Simulation summary

compound, theory, remark, E_step − E_terrace (adatom at the lower step edge) [eV]
single Sb adatom at an A step (with a square microfacet) of Pd(111), r²SCAN+rVV10, the slab's magnetism may be an artefact, -0.995
one adsorbed antimony atom at a step with a triangular microfacet (B type) on the (111) surface of copper, r²SCAN+rVV10, -, -0.749
a single Pt adatom at a B step (with a triangular microfacet) of Os(0001), r²SCAN+rVV10, -, -0.763
a single Ag adatom at a B step (with a triangular microfacet) of Al(111), r²SCAN+rVV10, -, -0.754
Ta adatom at a close-packed Nb(110) step, r²SCAN+rVV10, the slab's magnetism may be an artefact, -1.358